(001) TiTa2O6 surface (P42/mnm, no. 136), 17.8 Å film; DFT (PBEsol); surface formation energy 1.5 J/m2
(001) MgCa4 surface (P-421c, no. 114), 7.7 Å film; DFT-LDA (remark: doubtful: it includes the strain energy of another functional's geometry); surface formation energy 0.6 J/m2
(100) Ag2Au surface (Immm, no. 71), 8.5 Å film; WC (remark: doubtful: it includes the strain energy of another functional's geometry); surface formation energy 1.2 J/m2
(100) Al2GaN3 surface (I-4m2, no. 119), 9.4 Å film; SevenNet-l3i5 (machine-learned potential); surface formation energy 2.1 J/m2
(110) Zn4NiZr5 surface (P4/mmm, no. 123), 9.2 Å film; DFT (r2SCAN); surface formation energy 1.7 J/m2
(11-20) CuPt-ordered In2PAs surface, 8.5 Å film; DFT (r2SCAN); surface formation energy 0.6 J/m2
Mg2La8In (C2/m), (001) surface, 7.6 Å film; r2SCAN+SOC (remark: doubtful: it includes the strain energy of another functional's geometry); surface formation energy 0.9 J/m2
(001) Bi2HgSn2 surface (P-1, no. 2), 11.5 Å film; MACE-MPA-0 (machine-learned potential); surface formation energy 0.3 J/m2
(001) Ru6Nb5Ta surface (Immm, no. 71), 12.6 Å film; BEEF-vdW (remark: doubtful: it includes the strain energy of another functional's geometry); surface formation energy 2.5 J/m2
Al2PAs (R-3m), (11-20) surface, 5.4 Å film; hybrid DFT (HSE06) (remark: doubtful: it includes the strain energy of another functional's geometry); surface formation energy 0.9 J/m2
(001) GaAuBa surface (P213, no. 198), 6.9 Å film; hybrid DFT (HSE06) (remark: doubtful: it includes the strain energy of another functional's geometry); surface formation energy 0.7 J/m2
(110) Al2AsBi surface (I-42d, no. 122), 10.6 Å film; HSE12+SOC (remark: doubtful: it includes the strain energy of another functional's geometry); surface formation energy 0.6 J/m2